InScO3 (R3c, #161), (11-20) face, 8.2 Å thick / GGA-PBE / calculated smallest valence-to-conduction band gap at the same k-point 1.978 eV
ZrSn2PtSe8 (P2/m, #10), 2D slab, 2-layer-thick film / r²SCAN+D3(BJ) / calculated smallest valence-to-conduction band gap at the same k-point 0.695 eV
mercury(II) selenide, film with its surfaces parallel to the (110) planes, ~9 Å thick, outermost Se replaced by S / WC / calculated smallest valence-to-conduction band gap at the same k-point 0.579 eV
MgZnBr4 (P2/m), sheet, 1 layer / HSE06+D3(BJ) / calculated smallest valence-to-conduction band gap at the same k-point 4.955 eV